Computed values

Al<sub>3</sub>InP<sub>2</sub>O<sub>10</sub> (P1) by r2SCAN+rVV10 (remark: doubtful: it includes the strain energy of another functional's geometry) => enthalpy of mixing ΔH<sub>mix</sub> from the P-1 end members In<sub>2</sub>PO<sub>5</sub> and Al<sub>2</sub>PO<sub>5</sub> -124.5 meV atom⁻¹